* 2H-vanadium(IV) sulfide, nanosheet, 1 layer thick: PBE+D3(BJ) magnetic moment 0.3 μB per atom